DFT results

According to DFT (r2SCAN), In on Ge's site next to interstitial Li in diamond-cubic Ge (Fd-3m) (at the measured lattice, charge 0, C3v symmetry) has a mean Li–Ge distance over 3 neighbors of the defect Li atom in a 64-site cell with one k-point of 2.567 Å and a total spin magnetic moment of 0 Bohr magnetons.